The F-Mn pair (F(i)–Mn(Ga)) in hexagonal GaN (charge 0, spin 3/2, about Cs symmetry, nucleus: Mn with 1 F at 1.82 Å and 4 N at 1.92 to 2.02 Å, part of the defect and with the most spin) was studied in r2SCAN on HSE06 geometries (remark: transition-metal guests' couplings missed their lab check; the orbital term is left out, and may be large), where its isotropic ⁵⁵Mn hyperfine coupling a equals -74.2 MHz and its axial ⁵⁵Mn hyperfine coupling b (A∥ = a + 2b) equals 18.5 MHz.
Within PBEsol on HSE06 geometries, Mn replacing Zr in monoclinic O2Zr [P21/c] (charge -2, spin 5/2, about C1 symmetry, nucleus: Mn with 7 O at 2.09 to 2.45 Å, part of the defect and with the most spin) (remark: transition-metal guests' couplings missed their lab check; the orbital term is left out, and may be large) is found to have an isotropic ⁵⁵Mn hyperfine coupling a of -138 MHz and an axial ⁵⁵Mn hyperfine coupling b (A∥ = a + 2b) of -0.62 MHz.